First-principles data

DFT (r2SCAN) run on C at the Σ5 [001] symmetric tilt grain boundary with (210) boundary plane in fcc Rh, interstitial, 6.19 solute atoms per nm² finished: minimum C-Rh distance = 1.96 Å, C solute Bader net charge = -0.59 e, extra boundary-normal displacement of the grains compared with the clean boundary (positive = expansion) = 0.38 Å